We ran r2SCAN ΔSCF on r2SCAN+rVV10 geometries on a C atom (in C11H10Co2O5; bonded to O and Co; one of 5 alike) of the adsorbed product of the step CCTBA → CO* + C11H10Co2O5* (CCTBA dissociates at its Co-C bond) on bare α-Al2O3(0001) (coverage 0.73 per nm²) (remark: not checked against measurements; the product may have lower forms) and found that its initial-state part of the C 1s shift (relative to C bonded to O and Co in gaseous CCTBA, a mean over 6 such atoms) is -0.09 eV.

When a C atom (in C4F3; bonded to 2 C and F) of reacted hexafluorobutadiene (split into 3 × F (on La) and C4F3 (on La and O)) on pristine (0001) facet of hexagonal-phase La2O3 (adsorbate coverage of 0.83 per nm²) is calculated with r2SCAN ΔSCF on r2SCAN+rVV10 geometries (remark: not checked against measurements; other products may be lower), the initial-state part of the C 1s shift (relative to C bonded to 2 C and F in gaseous C4F6) is -0.36 eV.

When a carbon–lutetium defect pair (CO–LuHf) in monoclinic hafnium dioxide (charge +3, on the O site with 3 Hf at 2.04 to 2.14 Å, atom: C with 2 O at 1.32 to 1.33 Å and 2 Hf at 2.39 to 2.65 Å, part of the defect) is calculated with r2SCAN ΔSCF (remark: such values missed their lab check), the initial-state part of the C 1s shift (relative to interstitial C at charge +4) is -2.87 eV.